## Cd5S2SeTe2 [R3m]
r2SCAN results
remark: without LO-TO splitting
highest phonon wavenumber at q = 0 (without LO–TO splitting): 283 cm^-1

## rutile-type iridium(IV) oxide
PBE results
remark: doubtful; without LO-TO splitting
highest phonon wavenumber at q = 0 (without LO–TO splitting): 720 cm^-1
observed: highest zone-centre phonon 752 cm⁻¹ (rutile, A1g, highest of Raman-active modes only, Raman scattering)